First-principles data

r²SCAN with HSE06 band edges run on m-ZrO2, tungsten interstitial (remark: a lower state may be missing; an unsure finite-size correction; such peaks were too low in GaN) finished: peak emission energy Eem for electron capture at charge +4 (if radiative) = 1.70 eV
ωB97M(2) with measured sublimation enthalpies and rev-vdW-DF2's formation energy of the solid run on deposition reaction TiF4 + 3 SiH3CH3 → TiSi2 + SiF4 + 3 H2 + 3 CH4 (solid TiSi2, all other species gaseous) (remark: the same calculation in ωB97M-V missed its lab check) finished: ΔH(298 K) of reaction = -2.86 eV
r²SCAN on r²SCAN+rVV10 geometries run on α-cristobalite SiO2(101) with 4.9 Q³ silanols/nm², Al atom (in C4H10AlO4; bonded to O and C, and to 2 O of the surface) of the adsorbed product of the step O-AlMe(OiPr)* + O3 → O-AlMe(OCMe2-OOOH)* (earlier: AlMe2(OiPr) monomer binds at O-H and loses Me as CH4), coverage 0.61 per nm² (remark: the product may have lower forms) finished: atoms-in-molecules (AIM) charge on Al in the ground state = 2.42 e, Bader charge on core-ionised Al, counting the hole's positive charge = 2.76 e, core-hole-induced increase in the adsorbate's Bader electron count (overestimates CT) = 0.23
PBE0-D3(BJ)//ωB97X-D3(BJ) run on gaseous Si(OEt)2, name: diethoxosilicon (remark: not checked against measurements; more diffuse functions might bind the anion more; the ion is at best metastable) finished: EA_ad = -0.08 eV, anion vertical detachment energy = 0.24 eV
CCSD(T)//ωB97X-D3(BJ) run on gas-phase dissociative electron attachment e⁻ + MePO3H2 → CH2P(O)(OH)2 + H⁻, parent molecule: methylphosphonic acid (remark: not checked against measurements) finished: thermochemical onset at 0 K = 3.69 eV
LAK on r²SCAN geometries run on a-Ga-Zn-O (cation ratio Ga:Zn = 1:1), O atom (bonded to 2 Ga and 1 Zn; 3.18 Å from the defect) at an O vacancy holding one H (charge +1; as H on metal; the missing O was bonded to 3 Ga; nearest metals Ga at 1.7 Å, Ga at 2.0 Å, Ga at 2.7 Å, Zn at 3.2 Å and Zn at 3.2 Å) (remark: such values missed their lab check; a learned potential made the glass) finished: ¹⁷O NMR quadrupolar coupling parameter C_Q = 4.34 MHz
DFT-r2SCAN run on interstitial F at the coincidence interface of tetragonal MoSi2(110) with Ta-terminated WC-type TaN(0001), one solute atom per 0.71 nm², matched at 4:9 surface cells, rotated by 0.1°, TaN strained by 2.8% and 2.5% (remark: not checked against measurements; an idealized interface, with no sites tried inside the TaN) finished: segregation energy for the energetically preferred site, interstitial solute in bulk MoSi2 as reference (negative = stable segregation) = -4.12 eV
DFT-PBEsol run on ZnO in P63mc, #186, wurtzite structure, in shear on (11-20) along [0001], other stresses relaxed finished: true shear stress at a shear strain of 1.4% = 0.51 GPa, true shear stress at a shear strain of 3.5% = 1.27 GPa, true shear stress at a shear strain of 7% = 2.54 GPa, true shear stress at a shear strain of 10.5% = 3.80 GPa, true shear stress at a shear strain of 14% = 5.06 GPa, true shear stress at a shear strain of 17.5% = 6.32 GPa
RPBE//rev-vdW-DF2 run on the reaction CH4* → CH3* + H* on Ru(0001) (remark: not checked against measurements) finished: reaction energy at infinite separation of the adsorbed species = 0.01 eV
DFT-r2SCAN run on a-In-Zn-O (cation ratio In:Zn = 1:2), O atom (bonded to 2 In and 2 Zn; 3.82 Å from the defect) at an O vacancy holding one H (charge +1; as H on metal; the missing O was bonded to 1 In and 2 Zn; nearest metals Zn at 1.9 Å, In at 2.0 Å, Zn at 2.0 Å, In at 3.2 Å and Zn at 3.3 Å) (remark: not checked against measurements; a learned potential made the glass; without the cell's charged background, about 0.2 eV higher per unit of positive charge; with the core hole its sign may differ) finished: initial-state chemical shift of the O 1s binding energy from its mean in the defect-free film = 0.47 eV, initial-state O 1s core-level shift (CLS) from the same atom's binding energy in the pristine structure = 0.11 eV
DFT-r2SCAN run on interstitial O2 molecule in amorphous In-Ga-Zn oxide (In:Ga:Zn = 3:1:2), at a site beside a void where it rests at charge 0 as a triplet O2 molecule, with O bonded to Zn at 2.45 Å, and O bonded to no metal (remark: a learned potential made the glass; not checked against measurements, and a related check on crystals missed; one site in one model; includes a lasting rearrangement of the glass) finished: effective U of the defect = -0.09 eV
CCSD(T)//ωB97X-D3(BJ) run on gas-phase dissociative ionization e⁻ + AlEt → Al⁺ + C2H5 + 2 e⁻ (remark: not checked against measurements) finished: thermochemical onset at 0 K = 8.74 eV
DFT-r2SCAN run on a-In-Zn-O (cation ratio In:Zn = 1:1), In atom (bonded to 5 O; 3.20 Å from the defect) at an O vacancy holding two H (charge +2; as one H on metal and a hydroxyl; the missing O was bonded to 4 In; nearest metals In at 2.0 Å, In at 2.1 Å, In at 2.4 Å, In at 2.6 Å and In at 3.5 Å) (remark: not checked against measurements; a learned potential made the glass; without the cell's charged background, about 0.2 eV higher per unit of positive charge; with the core hole its sign may differ) finished: initial-state chemical shift of the In 1s binding energy from its mean in the defect-free film = 0.37 eV, initial-state In 1s core-level shift (CLS) from the same atom's binding energy in the pristine structure = 0.11 eV
ωB97M-V//ωB97X-D3(BJ) run on gas-phase dissociation Sn(iPr)(NMe2)3⁺ → Sn(iPr)(NMe2)2 + NMe2⁺ (remark: not checked against measurements; a ground state's spin is unsure; the ion is taken intact, though it has a lower isomer) finished: fragmentation energy at 0 K = 4.41 eV
ωB97X-D3(BJ) run on gaseous Sn(O2CH)⁻, triplet, rearranged, anion of: (formato)tin finished: zero-point energy = 0.606 eV, lowest harmonic vibrational wavenumber = 98 cm-1, highest harmonic frequency = 2874 cm-1
B2GP-PLYP-D3(BJ)//ωB97X-D3(BJ) run on reaction Te(CF3)2(g) + e⁻ → Te(CF3)(g) + CF3⁺(g) + 2e⁻ (remark: not checked against measurements) finished: thermochemical onset at 0 K = 11.14 eV
r²SCAN+rVV10 run on bare tetragonal W2N(001), of the β-Mo2N type, reaction MoO2Cl2 → MoO2Cl* + Cl*, 1.46 nm² cell (remark: not checked against measurements; the product is barely a minimum; the slab has a lower form) finished: ΔE_rxn (separated reactants → adsorbed products) = -6.52 eV
r²SCAN+rVV10 run on Lu+Nb co-substituted ZrO2 with the tetragonal P42/nmc structure (cation-site fractions: 6.25% Lu, 6.25% Nb), stress-free, one quasi-random Zr28Lu2Nb2O64 cell (remark: not checked against measurements) finished: B_VRH = 189 GPa, VRH shear modulus = 69 GPa
DD-PBE0 on HSE06 geometries run on corundum (Al2O3), aluminum-site germanium next to a missing aluminum atom, charge +1, spin 3/2, about C3 symmetry, nucleus: Al with 6 O at 1.79 to 2.04 Å, 1.94 Å from the atom with the most spin, mean of 3 alike (remark: a state with opposed spins is lower; the ground state is unsure) finished: Voronoi atomic spin population ρ = -0.006 electrons
HSE06+D3(BJ)//r²SCAN+rVV10 run on a single Ir adatom on bare Si0.5Ge0.5(100), with buckled dimers (p(2×2)), including any reaction with the surface (remark: the same calculation in r2SCAN+rVV10 missed its lab check; an atom lies within the surface; it reacts with the surface, and a lower structure may well be missing; the program warned about an electronic state) finished: atomic binding energy to the surface, referenced to the atom in vacuum (positive if bound) = 5.99 eV
DFT-PBEsol run on rutile SnO2, tin-site carbon, neutral, C relaxed off the site, like an interstitial beside a vacancy finished: distance r(C–O) to the 6th nearest O (counting atoms neighbouring C or its site before relaxation) = 3.04 Å, stretching constant k(C–O) for the 6th nearest O among atoms neighboring C or its starting site = -0.4 eV/Å²
DFT-HSE06 run on sinoite (Si2N2O), missing oxygen atom, charge +1, spin 1/2, about Cs symmetry, nucleus: N with 3 Si at 1.69 to 1.75 Å, 1.69 Å from the atom with the most spin, mean of 2 alike, the higher in isotropic coupling's size of 2 such (remark: this charge is never the stable one) finished: net p-electron spin within the atom's projector augmented-wave sphere = 0.035 electrons
rev-vdW-DF2 run on reaction Mo((CH3)3CN)2(NH2)* → Mo((CH3)3CNH)((CH3)3CN)(NH)* on Mo/N-terminated β-Mo2N(001) (remark: this method puts whole depositions too far uphill; the program warned about an electronic state) finished: reaction energy at infinite separation of the adsorbed species = 0.22 eV
DFT-r2SCAN run on MgAl2O4 (100) surface in Fd-3m, #227, spinel structure, 16.2 Å slab, relaxed in the 1×1 cell, a corrugated cut whose sides interlock by 0.22 Å, with O outermost on both sides, for the outermost O atom (remark: the slab may have begun to change phase, so it may depend on the thickness) finished: atomic displacement along the outward surface normal from the bulk-truncated position = 0.19 Å, lateral atomic relaxation from the bulk-truncated position = 0.27 Å, net Bader charge = -1.63 e, shortest O-Al interatomic distance = 1.681 Å